At the r2SCAN+rVV10 level, polar o-Hf$_{0.5}$Zr$_{0.5}$O$_2$ co-doped on the cation sublattice with Al (3.12%) and P (3.12%) (0 GPa, Hf$_{15}$Zr$_{15}$AlPO$_{64}$ quasirandom supercell, single configuration, single domain, 1-axis on the long axis, 3-axis on the polarization vector as defined from cubic fluorite) (remark: not checked against measurements) shows a substrate-clamped piezoelectric response d33,f along c of -3.77 pm/V.